Q: What does r²SCAN give for K2TlInBr4 (P2/m)?
A: The frequency of the lowest Γ-point optical mode (negative values denote imaginary frequencies) is 25.53 cm-1, the average high-frequency dielectric constant is 3.377 and the zero-frequency electronic refractive index (directional average) is 1.838.

Q: What does r²SCAN give for CdHgZn2Se4 (P-42m)?
A: The harmonic mean of the directional hole effective masses is 0.183 m_0.